Computed values

antipolar orthorhombic (Pbca) HfO2 with Ga on 9.38% of the cation sites and P on 9.38% of the cation sites (stress-free, one quasi-random Hf26Ga3P3O64 cell) was studied in r²SCAN (remark: not checked against measurements), where its min(apc, bpc, cpc) equals 4.975 angstrom, its intermediate edge length of the pseudocubic cell equals 5.109 angstrom and its longest pseudocubic lattice constant equals 5.213 angstrom.
gaseous MoMeF3 (name: trifluoro(methyl)molybdenum) was studied in binary-encounter-Bethe (BEB) theory on G0W0 levels//ωB97X-D3(BJ) (remark: not checked against measurements), where its total electron-impact ionization cross section at 10 eV equals 0.0620 Å², its total electron-impact ionization cross section at 12 eV equals 0.285 Å², its total electron-impact ionization cross section at 15 eV equals 0.844 Å², its total electron-impact ionization cross section at 20 eV equals 3.01 Å², its total electron-impact ionization cross section at 30 eV equals 6.50 Å² and its total electron-impact ionization cross section at 50 eV equals 9.80 Å².
the gas-phase protolysis PtF6 + HN(CH3)2 → Pt(N(CH3)2)F5 + HF was studied in PW6B95-D3(BJ)//ωB97X-D3(BJ) (remark: the same calculation in ωB97M-V missed its lab check on activation energies; strong spin-orbit coupling is left out), where its enthalpy of activation at 298 K (triplet pathway, from separated reactants) equals -118.8 kJ/mol.
Within LDA on r2SCAN+rVV10 geometries, an unsupported (101) nanosheet comprising 6 cationic layers of t-HfO2 (P42/nmc) (indexed on a 3.6 × 3.6 × 5.2 Å cell, with 2 H2O taken up on each face, doped with 1 Ti for Hf per 45 Å² cell, dopants in the outermost cation layer at the face with the lower vacuum level before doping) (remark: not checked against measurements; includes the doped film's leaving its phase) is found to have an energy of solution of rutile TiO2 with formation of monoclinic HfO2 of -0.104 eV per Ti.
A manganese atom occupying an indium lattice site (Mn_In) in InP (charge -1, spin 5/2, about Td symmetry, nucleus: In with 4 P at 2.55 to 2.56 Å, 8.35 Å from the atom with the most spin, mean of 12 alike) was studied in PBEsol on HSE06 geometries, where its net unpaired spin inside the atomic Voronoi polyhedron equals 0.002 electrons.
Within HSE06, gallium vacancy in the vicinity of the interface between a pseudomorphic Al0.25Ga0.75N layer and GaN(0001) (3.5 Å deep in Al0.25Ga0.75N, from interface 2 (N-polar (000-1) GaN against Al0.25Ga0.75N), 4-fold N coordinated) (remark: one site in one model; this method missed its lab check) is found to have a defect transition level (0/-1) above EV of GaN of 1.35 eV, a distance below the GaN CBM of the Fermi level at which charge states 0 and -1 have equal formation energy of 1.87 eV, a defect transition level (0/-1) above EV of Al0.25Ga0.75N of 1.59 eV, a distance below the Al0.25Ga0.75N CBM of the Fermi level at which charge states 0 and -1 have equal formation energy of 2.13 eV, a defect transition level (-1/-2) above EV of GaN of 1.70 eV and a distance below the GaN CBM of the Fermi level at which charge states -1 and -2 have equal formation energy of 1.51 eV.
Randomly placed Cu atoms on Ni sites in NiAl [Pm-3m] (6.1 per 100 lattice sites, or 12% of the Ni sites, atoms at rest, averaged over directions) was studied in LDA + Kubo-Greenwood on PBEsol geometries, where its residual resistivity ρ0 equals 3.6 μΩ·cm and its specific residual resistivity of the defects ρ0/c equals 0.59 μΩ cm per % of sites.
Within r2SCAN on r2SCAN+rVV10 geometries, an O atom (bonded to C; one of 2 alike) of intact adsorbed CoCp(CO)2 on clean Ge(100)-p(2×2) with buckled dimers (coverage 0.78 × 10¹⁴ cm⁻²) (remark: less sure, as electrons probably drifted into a level that the hole pulls down) is found to have a Bader charge on O in the core-hole state, including the charge of the hole of -0.70 e and an increase in the adsorbate's Bader electron population with the core hole (an overestimate of the charge transfer) of 0.46.
An In atom (neighbours O at 2.09, 2.10, 2.11 and 2.54 Å; nearest metal Ga at 3.17 Å; 1.84 Å from the defect) with the most spin in its sphere at an O vacancy with one H 3.9 Å away (charge 0; as H on metal; the missing O was bonded to 1 In and 2 Ga; the metals nearest to the vacant site are Ga at 1.8 Å, In at 1.8 Å, Ga at 2.3 Å, In at 3.3 Å and Ga at 3.5 Å) in amorphous In-Ga-O with In:Ga = 1:5 was studied in r²SCAN (remark: a learned potential made the glass; this form is never the stable one in HSE06), where its s-channel spin population in the atom's projector augmented-wave sphere equals 0.091 electrons, its p contribution to the atom's net spin in its projector augmented-wave (PAW) sphere equals 0.069 electrons and its d component of the site-projected spin magnetisation (PAW sphere) equals 0.005 electrons.
A Ge atom (in GeH; bonded to H, and to 3 Pt of the surface) of reacted GeH4 (split into GeH (on Pt) and 3 × H (on Pt)) on bare Pt(111) (coverage 0.94 per nm²) was studied in PBEsol ΔSCF on r2SCAN+rVV10 geometries (remark: its lab check passed, but had no case like this; a 3p hole stands in for the 3d one; other products may be lower), where its Ge 3d5/2 binding energy (referenced to the Fermi level, calibrated to one measured line) equals 29.51 eV.
Within r2SCAN+rVV10, polar orthorhombic (Pca21) ZrO2 with Ca on 6.25% of the cation sites and Nb on 12.5% of the cation sites (stress-free, one quasi-random Zr26Nb4Ca2O64 cell, uniform polarization reversal with the polar and spacer layers swapping roles) is found to have an anion switching displacement relative to the cations (mean) of 0.555 angstrom and an average dynamical charge per anion along the switching path of -1.99 e.
Within ωB97M-V/C-PCM//B3LYP-D4, the wet-etch step in which aqueous F⁻ breaks the Si-O bond of the SiO2 cluster model Si(OSiH3)(OH)2-OSiH3 (2 extra explicit H2O, [etchant] = 1 M, associative pathway) (remark: this method missed its lab check) is found to have a Gibbs free energy of activation ΔG‡ at 25 °C for the greatest climb from the reactants or any previously reached minimum of 44.7 kJ/mol and a log10 of the Eyring rate constant per bond (s⁻¹) at 25 °C and 1 M etchant of 5.0.
A surface O atom (bonded to 3 Mo, and to Si of the adsorbate; 0.2 Å above the adsorbate-free surface's top heavy atom) beside reacted SiH2(NHtBu)2 (split into C8H21N2Si (on O) and H (on Mo)) on Mo(110), with half a layer of O in threefold hollows (2×1) (coverage 0.55 per nm²) was studied in r2SCAN ΔSCF on r2SCAN+rVV10 geometries (remark: its lab check passed, but had no case like this; other products may be lower), where its O 1s binding energy (referenced to the Fermi level, calibrated to one measured line) equals 531.71 eV.
Within DLPNO-CCSD(T)/CBS//B3LYP-D4 plus ωB97M-V/SMD solvation, the cleavage of the silicon–bromine bond by aqueous F⁻ on a halogen-etched silicon surface modeled as a SiH2(SiH3)–Br cluster (3 extra explicit H2O, [etchant] = 1 M, associative pathway) (remark: this method missed its lab check; no saddle was found, so a constrained structure stands in for it) is found to have a relative free energy of TS2 at 25 °C (Si-Br cleavage, separated reactants taken as zero) of -29.2 kJ/mol.
Within LAK on r2SCAN geometries, an O atom (neighbours Ga at 1.81 Å (which has 4 O), Ga at 1.89 Å (5 O), Ga at 1.96 Å (5 O); 2.74 Å from the defect) at an O vacancy holding one H (charge +1; as H on metal; the missing O was bonded to 3 Ga; nearest metals Ga at 1.9 Å, Ga at 2.0 Å, Ga at 2.1 Å, Ga at 3.0 Å and Ga at 3.5 Å) in amorphous Ga-Zn oxide (Ga:Zn = 5:1) (remark: such values missed their lab check; a learned potential made the glass) is found to have a NQCC C_Q for ¹⁷O of 4.05 MHz and an EFG asymmetry parameter η of 0.30.
The ligand transfer O* + GeF4 → O-GeF3* + F*, which hands F to a top Si atom (originally bonded to 4 O) on amorphous SiO2 with 1.4 free OH per nm² (1.45 nm² cell) was studied in ωB97M-V//r2SCAN+rVV10 with a CCSD(T) cluster correction (remark: not checked against measurements; one patch of a glass that a learned potential made; the site is in a strained three-membered ring; the surface is metastable, as it has a lower form), where its initial-state adsorption energy E_ads (negative values indicate binding) equals -0.53 eV and its ΔE_rxn (separated reactants → product) equals -2.08 eV.
Within HSE06 (partly with r2SCAN force constants) + T-matrix and Boltzmann transport, a selenium atom occupying an oxygen lattice site (Se_O) in alpha-Al2O3 [R-3c, #167] (charge state +4, off-site Se (interstitial–vacancy-like), free-carrier scattering neglected, defect concentration 1×10²⁰ cm⁻³, directionally averaged) (remark: the same calculation in r2SCAN missed its lab check on dopants that give free carriers; the defect's scattering is probably a little low) is found to have a suppression of the phonon thermal conductivity at 300 K of 41 % and an added lattice thermal resistivity Δ(1/κL) at 300 K of 19 m K/kW.
Tungsten in an interstitial position (W_i) in monoclinic HfO2 (total spin moment of 0 μB in the +4 charge state and 1 μB in the +3 charge state) was studied in HISS (remark: the spin is unsure; a lower electronic state was found; an unsure charge correction; such barriers missed their lab check, and real ones can be far lower), where its classical thermal barrier for electron capture from the 1D configuration-coordinate model, starting charge state +4 equals 1.96 eV and its Marcus-theory energy barrier to electron capture, initial charge +4 equals 1.67 eV.
Within PBEsol on r2SCAN geometries, vacancy-mediated migration of nickel in ZrC [Fm-3m, #225] (Zr-site substitutional–vacancy pair, vacancy also on the Zr site) (remark: not checked against measurements; a lower path may be missing; activation energies built on it missed their lab check) is found to have a 3D migration barrier of 4.67 eV and an energy of the highest solute–vacancy exchange transition state above the lowest-energy solute–vacancy pair of 3.77 eV.
Within PW6B95-D3(BJ)//ωB97X-D3(BJ), the gas-phase oxygen atom transfer (OAT) reaction of IrH(PF3)3 with N2O forming IrH(O)(PF3)3 and N2 (remark: the same calculation in ωB97M-V missed its lab check on activation energies; strong spin-orbit coupling is left out; a far lower saddle may exist) is found to have an enthalpic barrier at 298 K from infinitely separated reactants along the singlet reaction path of 162.8 kJ/mol.
Sc(N(CH3)2)3 adsorbed on Al/Sc-terminated Al3Sc(111) precovered with 5.4 C2H5 per nm² (lateral cell area: 2.03 nm²) was studied in rev-vdW-DF2 (remark: a rough estimate, and no saddle; the path's top lies elsewhere), where its energy for the molecule to squeeze through the adlayer, with the gas-phase molecule as zero equals 1.34 eV.
Within transition-state theory with Eckart tunneling on ωB97M-V//ωB97X-D3(BJ), the gas-phase insertion Si(CH3)4 + SiCl2 → CH3Si(CH3)2SiCl2CH3 (remark: this method missed its lab check on rates; may be far slower at low pressure) is found to have a common logarithm of the limiting high-pressure reaction probability per collision at 100 °C of -21.5, a common logarithm of the limiting high-pressure reaction probability per collision at 200 °C of -18.1, a common logarithm of the limiting high-pressure reaction probability per collision at 300 °C of -15.9 and a common logarithm of the limiting high-pressure reaction probability per collision at 400 °C of -14.4.
A surface Si atom (bonded to H and 2 N, and to O of the adsorbate; 0.1 Å below the adsorbate-free surface's top heavy atom) beside reacted O3 (split into OH (with H from the slab, on Si), O (on Si) and O (on N)) on β-Si3N4(0001) with 6.0 Si-H and 6.0 NH per nm² (coverage 0.67 × 10¹⁴ cm⁻²) was studied in PBEsol ΔSCF on r2SCAN+rVV10 geometries (remark: its lab check passed, but had no case like this; other products may be lower), where its Si 2p3/2 binding energy (referenced to the vacuum level of the adsorbate-free surface, calibrated to one measured line) equals 104.58 eV and its Si 2p3/2 chemical shift referenced to the substrate's own Si 2p3/2 line equals -0.93 eV.
the reaction CH3CH(CH3)CH3* → CH3CH(CH2)CH3* + H* on Al/Cu-terminated η2-CuAl(001) (axes b < c < a) was studied in optB88-vdW//rev-vdW-DF2 (remark: the same calculation in rev-vdW-DF2 missed its lab check), where its activation energy from the adsorbed reactant equals 1.47 eV and its ETS relative to the gas-phase reactant equals 0.99 eV.